Cs3KAu2P2 in Pm / r²SCAN+D3(BJ)-ATM (remark: doubtful) / static dielectric constant κ: 13.1
Na2Li2BaP2 in R-3m / SG4 (remark: doubtful) / static dielectric constant κ: 18.1
CaGa2SiP3N in Cm / DFT (r2SCAN) (remark: doubtful) / static dielectric constant κ: 14.9
K3AlGa2Sb3H3 in Cm / DFT (r2SCAN) / static dielectric constant κ: 10.1
Rb2AuLiSe2 in C2/m / DFT (PBEsol) / static dielectric constant κ: 8.8
KAs3 in I4/mcm / DFT (r2SCAN) (remark: doubtful: it relaxed to a cell whose proportions differ from the given one's by over 8%) / static dielectric constant κ: 10.7
Zn3Si2GeP6 in C2 / DFT (PBEsol) (remark: doubtful) / static dielectric constant κ: 13.3
AgAuIn2Te4 in Fmm2 / DFT (r2SCAN) / static dielectric constant κ: 10.4